Crystal	Symmetry	Method	Remark	Formation energy per atom [eV/atom]
ScZrPSe	R3m	DFT-LDA	-	-1.6
Rb$_6$H$_4$IBr	C2/m	PET-OMat-S (machine-learned potential)	-	-0.7
InAl$_3$N$_3$Sb	P3m1	rVV10	-	-1.0
RaCu$_2$Cl$_6$	Immm	r2SCAN meta-GGA	doubtful: it relaxed to a cell whose proportions differ from the given one's by over 8%	-1.4